When a surface Hf atom (bonded to 5 O and N, and to F of the adsorbate; 1.1 Å below the adsorbate-free surface's top heavy atom; Hf-O 2.02 to 2.31 Å, Hf-N 2.23 Å, Hf-adsorbate F 2.01 Å) beside reacted ClF3 (split into ClF (with no bond to the surface) and 2 × F (on Hf)) on aminated m-HfO2(001) surface with bridging NH2 and bridging OH coverages of 3.8 and 3.8 nm⁻², respectively (coverage 0.95 per nm²) is calculated with PBEsol ΔSCF on r2SCAN+rVV10 geometries (remark: its lab check passed, but had no case like this; the surface is metastable, as it has a lower form; other products may be lower; less sure for a transition metal in a compound), the core-level Hf 4f7/2 binding-energy shift (relative to the substrate's own line) is -0.11 eV.